Calculated properties

When O_i near the a-Al2O3/a-SiO2 interface (at a depth of 0.1 Å in amorphous SiO2 from interface 2, bonded to 1 Al + 1 O for q = +1 and to 3 Al for q = -2) is calculated with HISS (remark: one site in one model; the same calculation in HSE06 missed its lab check), the Et − Ev (0/-2), a-Al2O3 is 2.22 eV.